Simulation summary

When one NO molecule in amorphous Si40O40N18C10H14 cell representing SiOCN with 11 at.% H (saddle point at a single cell's diffusion bottleneck, whose center is 1.88 Å from the closest atom of the guest-free glass, closest contact d(N–H) = 2.02 Å) is calculated with r2SCAN+rVV10 (remark: the glass is a bond-switching model; the search can miss sites where the gas takes an electron or reacts; the gas only turns or shifts at the saddle), the sum of the net Bader charges of the molecule's atoms is -0.05 e, the fraction of the free-molecule spin retained on the molecule is 0.96, the length of the intramolecular bond (r_intra) is 1.169 Å, the displacement of the most displaced atom of the amorphous host is 0.42 Å and the E_strain (glass) is 0.07 eV. We ran r2SCAN+rVV10 on one CH4 molecule in vitreous Si4O5N2 (guest stationary in the most stable position of one cell, its centre 3.21 Å from the nearest atom of the empty glass, nearest guest–host pair H–O at 2.49 Å) (remark: a learned potential made the glass) and found that its sum of the net Bader charges of the molecule's atoms is -0.01 e, its max. bond length (molecule) is 1.092 Å, its displacement of the most displaced atom of the amorphous host is 0.03 Å and its E_strain (glass) is 0.01 eV.